Calculated properties

formula & space group & method & theoretical bandgap energy [eV] \\
\hline
MnFeCl$_5$ & No. 15 & HSE06 & 1.81 \\
MgHfZn$_{17}$ & No. 160 & r2SCAN & 0.00 \\